According to optB88-vdW//rev-vdW-DF2, the dissociation of adsorbed SiCl4 into adsorbed SiCl3 and adsorbed Cl on the Si-terminated (111) surface of CoSi2 precovered with 3.4 cyclopentadienyl (Cp) per nm² (surface cell area 1.49 nm²) (remark: the same calculation in rev-vdW-DF2 missed its lab check on clean surfaces' barriers; the barrier may be too high, as the path starts above the reactants' lowest state; the surface itself rearranges; the layer rearranges into a higher form than its reference, and a lower one may exist; the search may have missed a lower arrangement of the layer; the barrier may be too low, as DFT didn't follow the whole path) has an E_TS − E_IS, with the adsorbed reactant as initial state of 1.55 eV and an E_TS relative to the gas-phase reactant of 0.96 eV. At the r2SCAN level, In on As's site in CuAu-I ordered InGaAs2 (P-4m2) (an ordered alloy, in its lowest form at each charge) (remark: the spin is unsure; not checked against measurements) shows a (0/1+) charge transition level above the VBM of 0.05 eV, a pressure coefficient of ε(+1/0) − E_V of -26 meV/GPa and a pressure coefficient of the depth of the (+1/0) charge transition level below the conduction band edge of 122 meV/GPa. According to rev-vdW-DF2, *HCN → *CH + *N on the Si/Ti-terminated Ti5Si3(0001) facet (remark: the program warned about an electronic state) has a C–N distance in the transition state, breaking bond of 2.23 Å, a TS imaginary mode frequency with a frozen slab (absolute value) of 201 cm-1, a Bader charge on the adsorbate in the transition state (net) of -2.40 e and a ΔZPE‡ (forward) of -0.08 eV. According to r2SCAN+rVV10, ZrCp(NMe2)3 adsorbed on Si0.5Ge0.5(100), with OH on each dimer's Si and H on its Ge, on alternate sides of the row (coverage 0.82 per nm², intact) (remark: one random arrangement of the alloy; at best metastable, as a reacted form is lower in r2SCAN+rVV10) has a deformation energy of the substrate of 2.25 eV, an adsorbate deformation energy of 1.23 eV, an interaction energy (E_int) of the distorted fragments, adsorbate and surface of -4.53 eV and an E_ads,nl (nonlocal dispersion part of the adsorption energy) of -0.84 eV. According to HSE06 + one-dimensional multiphonon theory, a F–F defect pair (F_{O}–F_{i}) in IGZO (P2/m) (cation-ordered structure, O site coordinated by 2 Ga + 2 Zn (mean distance 1.99 Å), total magnetic moment 1 μB for q = +1 and 0 μB for q = 0) (remark: from an extrapolated curve; such values missed their lab check badly, and real capture can be far faster) has a direct multiphonon hole capture cross-section at 300 K, charge state 0 of 9.5e-16 cm², a direct multiphonon hole capture cross-section at 150 K, charge state 0 of 3.4e-16 cm², a direct multiphonon hole capture cross-section at 450 K, charge state 0 of 1.6e-15 cm², a hole capture coefficient C_p at 300 K by direct multiphonon capture, initial charge state 0 of 7.7e-09 cm³/s and an E_a of the hole-capture cross-section σ_p(T) around 300 K (initial charge state q = 0) of 0.04 eV. According to r2SCAN molecular dynamics, the recoil ejection of RuO from the surface of initially bare Ru(10-10), then modified (added O: 13.1 per nm²) (kick along the outward normal to the group RuO as a whole with ligands that it shared with its neighbours, which has 8 Ru-Ru, 2 Ru-O and 2 O-Ru bonds to the surface and whose Ru lies 1.59 Å below the highest atom, 0.92 nm² cell at 0 K, one trajectory after a recoil of 10.74 eV) has an E_kin,⊥(RuO) at t = 146.07 fs of 0.78 eV and an E_kin,⊥(RuO) at t = 200.06 fs of 0.31 eV. According to r2SCAN-D4//ωB97X-D3(BJ), the pre-reaction complex of the gas-phase protolysis CoCl2 + H2O2 → Co(OOH)Cl + HCl (multiplicity = 4) (remark: not checked against measurements) has an enthalpy at 298 K with respect to the infinitely separated reactants of -72.9 kJ mol⁻¹. According to CCSD(T)//ωB97X-D3(BJ), the gas-phase dissociative electron attachment e⁻ + GaMe3(NHMe2) → GaMe2(NHMe2) + CH3⁻ (remark: not checked against measurements) has a thermodynamic threshold (T = 0 K) of 3.34 eV. According to r2SCAN, an O atom (bonded to 3 In; 3.03 Å from the defect) at an O vacancy (charge +2; the missing O was bonded to 3 In and 1 Ga; nearest metals Ga at 2.3 Å, In at 2.6 Å, In at 2.6 Å, In at 2.6 Å and Zn at 2.7 Å) in a-In–Ga–Zn–O with cation ratio In:Ga:Zn = 4:1:1 (remark: such values missed their lab check; a learned potential made the glass) has a C_Q (e²qQ/h) of ¹⁷O of 4.93 MHz and a quadrupolar asymmetry of 0.49. According to r2SCAN, an added oxygen atom in amorphous W64B20N16 (most stable site in one supercell, with W atoms at 2.01, 2.04, 2.08 and 2.11 Å) (remark: a learned potential made the glass) has a vibrational frequency ν_min of O (lowest of 3 modes, fixed host) of 519 cm-1, a ν_2 of O (fixed host, ν_1 ≤ ν_2 ≤ ν_3) of 567 cm-1 and a vibrational frequency ν_max of O (highest of 3 modes, fixed host) of 636 cm-1. At the PBE0-D3(BJ)/SMD//B3LYP-D4 level, the aqueous SiH2(OH)-SiH3 + H3O⁺ reaction (acid hydrolysis of the Si–Si bond in a cluster model of silicon) (3 additional explicit water molecules, 1 M etchant, direct pathway without adduct formation) (remark: this method missed its lab check; probably too high, as the hydronium must stay beside the bond) shows an overall free-energy barrier ΔG‡ (25 °C, largest climb from the reactants or any earlier minimum) of 150.7 kJ mol⁻¹ and a lg(k/s⁻¹) per bond from Eyring theory at 25 °C and c(etchant) = 1 mol/L of -13.6. According to r2SCAN molecular dynamics, a primary Hf recoil in hafnium oxide (baddeleyite-type P2_1/c (a < b < c, β = 99°), 7-fold coordinated by O, 192 atoms, T = 0 K, PKA direction [0.39 -0.19 -1], 57° from the direction toward a bonded neighbour, passing 1.2 Å from the O atom 3.5 Å ahead, one run at E_PKA = 42.8 eV) (remark: may be off, as a trajectory didn't conserve energy well) has a potential energy relative to the perfect crystal at 1040.06 fs of 8.15 eV. At the HISS level, an O vacancy with added N near the interface of amorphous HfO2 on amorphous InGa3Zn2O8 (1.4 Å into the amorphous InGa3Zn2O8 from interface 1) (remark: one site in one model; a metastable level in HSE06; the glass itself may hold the carrier; includes a wider rearrangement of the stack; an unsure charge correction; the same calculation in HSE06 missed its lab check) shows a +2/+1 trap level above the valence band edge of amorphous InGa3Zn2O8 of 3.60 eV. At the PBE0-D3(BJ)//ωB97X-D3(BJ) level, the gas-phase dissociative ionization e⁻ + In(NH2)(NHtBu)2 → In(NHtBu)2 + NH2⁺ + 2 e⁻ (remark: not checked against measurements) shows a thermodynamic threshold (T = 0 K) of 13.97 eV. At the HISS level, a Si vacancy near the interface of Si2N2O on Si(001) (3.5 Å into the Si from interface 1, at a site bonded to 4 Si, Fermi level at the VBM of Si, against Si) (remark: one site in one model; a nearby site is lower; a lower state of another sort isn't counted; a broken-symmetry spin state; not checked against measurements) shows an E_form(q = +2) of 4.46 eV and an E_form(q = -1) of 5.48 eV. At the HSE06 level, Pt incorporated on the Ti sublattice (Pt_{Ti}) in rutile titanium dioxide (P4_2/mnm) (charge +2, spin 1, about C1 symmetry, nucleus: Ti with 6 O at 1.81 to 2.14 Å, 2.14 Å from the atom with the most spin, mean of 2 alike) (remark: not checked against measurements) shows a ⁴⁷Ti QCC of -22.0 MHz and a η_EFG of 0.77. At the rev-vdW-DF2 level, the band of the O-H stretch of OH bonded to C and Hf (one mode per cell) at the reacting site after the step O-HfCl3* + glycol → O-HfCl2(OCH2CH2OH)* + HCl (earlier: HfCl4 binds at O-H and loses Cl as HCl) on hydroxylated (101) face of α-cristobalite SiO2 with 4.9 OH nm⁻² present as single silanols (cell area 1.6 nm²) (remark: the product may have lower forms) shows a mean length of the bonds involved in the stretch of 0.974 Å. According to RPBE//r2SCAN+rVV10, the ligand transfer F* + Al(C2H5)3 → C2H5* + AlF(C2H5)2, which hands C2H5 to a top Al atom (originally bonded to 2 O and 2 F) on fluorinated α-Al2O3(0001), with 10.2 F per nm² (1.37 nm² cell) (remark: not checked against measurements; the starting site has a lower form) has an energy of the deepest well located, relative to the separated reactants of -1.10 eV and a ΔE_reaction, most strongly bound state found to noninteracting products of 0.76 eV. According to harmonic transition-state theory on r2SCAN+rVV10//rev-vdW-DF2, the reaction Al(dmap)I* → AlI* + dmap* on Al/Cu-terminated θ-CuAl2(101) (dmap: 1-dimethylamino-2-propoxide) (remark: the same calculation in rev-vdW-DF2 missed its lab check on barriers) has a log10 of the forward rate constant in s⁻¹ at 200 °C of -3.5, a log10 of the forward rate constant in s⁻¹ at 300 °C of -0.5, a log10 of the forward rate constant in s⁻¹ at 400 °C of 1.6 and a log10(k_rev/s⁻¹) at 300 °C, per site at unit coverages of 5.4. At the B3LYP-D4/C-PCM level, Ta–O bond cleavage in TaO(OH)2-OTaO(OH)2 (a cluster model of Ta2O5) by HF in aqueous solution (1 M etchant, no further explicit water, pathway beginning with the metal binding the incoming group) (remark: this method missed its lab check; the metal has fewer neighbors than in many solids, so may react far more easily than its film; the metal may hold too few waters; ωB97M-V's barriers on metals are below measured ones; forms with a further bridge, which can be much lower, were left out) shows a ΔG at 25 °C from the lower to the upper of the two points defining the ωB97M-V barrier of 56.1 kJ mol⁻¹. According to r2SCAN+rVV10, a free-standing (001) film of 10 cation layers cut from rutile (P42/mnm) SnO2 (with 1 HF taken up on each face per 23 Å² cell) (remark: not checked against measurements; sensitive to the arrangement of H) has an effective coordination number (ECoN) of cation layer 7 from the higher-vacuum-level surface of 6.0, an effective coordination number (ECoN) of cation layer 8 from the higher-vacuum-level surface of 6.0, an effective coordination number (ECoN) of cation layer 9 from the higher-vacuum-level surface of 5.9 and an effective coordination number (ECoN) of cation layer 10 from the higher-vacuum-level surface of 4.8. At the PBEsol level, layered hexagonal Zn0.67Mg0.33O alloyed with Ca (16.7% of the cation sublattice), flat layers imposed (stress-free, Zn24Mg16Ca8O48 SQS supercell, one configuration) (remark: the same calculation in HSE06 missed its lab check) shows a theoretical band gap E_g (counting any defect levels) of 1.6 eV. According to ωB97M-V//r2SCAN+rVV10, O3 on H-terminated Ge(111), all top-layer Ge dangling bonds capped by H (molecularly adsorbed at 0.80 per nm²) (remark: not checked against measurements; its spin isn't that in which it was relaxed; the program warned about an electronic state; at best metastable, as a reacted form is lower in r2SCAN+rVV10) has an electronic adsorption energy ΔE_ads, exothermic negative of -0.13 eV. According to dielectric-dependent range-separated hybrid r2SCAN, an adatom of K on free-standing monolayer PdSe2 (pentagonal) has a lowest-energy charge state for a mid-gap Fermi level of 1 e, a maximum stable charge state of 1 e and a lowest stable charge state of -1 e.